{"formula": "Mg3RhW4O16", "sg": "P-1", "xc": "r²SCAN+U", "theoretical energy gap [eV]": 0.6}
{"formula": "Li2Ba2AgAsTe2", "sg": "P63/mmc", "case": "(0001) surface", "xc": "r²SCAN+rVV10", "ionization potential [eV]": 3.8}